{"compound": "AlIn3YN5", "space_group": "R3m", "method": "HSE06", "calculated band gap [eV]": 1.3}